{"formula": "YbCr2Al20", "sg": "Fd-3m", "xc": "r²SCAN", "Bader partial charge averaged over Yb sites [e]": 1.23, "Bader partial charge averaged over Cr sites [e]": -1.61, "Bader partial charge averaged over Al sites [e]": 0.10}
{"formula": "Bi4AlSr4", "sg": "P42/nmc, no. 137", "xc": "r2SCAN+rVV10", "Bader partial charge averaged over Sr sites [e]": 1.39, "Bader partial charge averaged over Al sites [e]": 1.27, "Bader partial charge averaged over Bi sites [e]": -1.71}
{"formula": "CoP3O9", "sg": "P212121, no. 19", "xc": "r2SCAN+U", "Bader partial charge averaged over Co sites [e]": 1.94, "Bader partial charge averaged over P sites [e]": 3.89, "Bader partial charge averaged over O sites [e]": -1.51}
{"formula": "Rh2PtTe6", "sg": "P-31m, no. 162", "xc": "r2SCAN+rVV10", "Bader partial charge averaged over Pt sites [e]": -0.46, "Bader partial charge averaged over Rh sites [e]": -0.21, "Bader partial charge averaged over Te sites [e]": 0.15}